Calculated properties

1. Ga3In2P3Te3 [Pmm2]: DFT-HSE06 (remark: doubtful: it includes the strain energy of another functional's geometry) formation energy from the elements -0.40 eV per atom
2. Al4In3P4Sb3 [R3m]: DFT-r2SCAN formation energy from the elements -0.33 eV per atom
3. Mg2KBO3Cl2 [R32]: SevenNet-l3i5+D3(BJ) (machine-learned potential) formation energy from the elements -2.43 eV per atom
4. VW3 [Cmcm]: MACE-MPA-0 (machine-learned potential) formation energy from the elements -0.07 eV per atom